Calculated properties

Formula	Space group	Method	Result
Ba$_{4}$Bi$_{2}$P	C2/m	r2SCAN+rVV10	electrons per atom (filled shells, Ba 5p) 6.0; band centre from the valence band top (filled shells, Ba 5p) -13.97 eV; electrons per atom (filled shells, Bi 6s) 1.9; band centre from the valence band top (filled shells, Bi 6s) -10.08 eV; electrons per atom (filled shells, Bi 6p) 4.6; band centre from the valence band top (filled shells, Bi 6p) -1.57 eV
Br$_{7}$Cs$_{3}$Mn$_{2}$	I4/mmm	HSE06	sizes of the largest moments within atomic spheres (Mn) 4.52 μB
CaSb$_{3}$	C2/m	r2SCAN+rVV10	states at the Fermi level per eV per atom of its element (Ca 3d) 0.068; states at the Fermi level per eV per atom of its element (Sb 5s) 0.020; states at the Fermi level per eV per atom of its element (Sb 5p) 0.19
N$_{3}$Sc$_{4}$Sn	P6$_{3}$/mmc	r²SCAN	plasma frequency 3.33 eV; rms Fermi velocity 5.97 ×10⁵ m/s; resistivity times mean free path 27.0 ×10⁻¹⁶ Ω m²; lowest plasma frequency 1.75 eV; highest plasma frequency 3.89 eV; resistivity times mean free path along best axis 19.9 ×10⁻¹⁶ Ω m²
In4Bi	C2/m	r2SCAN+rVV10	elastic constant (C44) 16.9 GPa; elastic constant (C55) 11.0 GPa; elastic constant (C66) 13.5 GPa; elastic constant (C15) -0.8 GPa; elastic constant (C25) -5.5 GPa; elastic constant (C35) -0.1 GPa
HfInNiRh	F$\bar{4}$3m	r²SCAN	electrons per atom (filled shells, Hf 5d) 3.0; band centre from the Fermi level (filled shells, Hf 5d) -2.94 eV; electrons per atom (filled shells, Ni 3d) 8.9; band centre from the Fermi level (filled shells, Ni 3d) -2.09 eV; electrons per atom (filled shells, Rh 4d) 8.4; band centre from the Fermi level (filled shells, Rh 4d) -2.89 eV
Ag$_{7}$Au$_{3}$Zn	P3m1	r²SCAN	field gradient Vzz (Zn) -0.62 ×10²¹ V/m²; field gradient's asymmetry (Zn) 0.00; quadrupole coupling size (Zn) 1.83 MHz; highest NQR line (Zn) 0.549 MHz
DyCrO3	Pnma	r2SCAN+U	elastic constant (C11) 348 GPa; elastic constant (C12) 136 GPa; elastic constant (C13) 172 GPa; elastic constant (C22) 358 GPa; elastic constant (C23) 126 GPa; elastic constant (C33) 326 GPa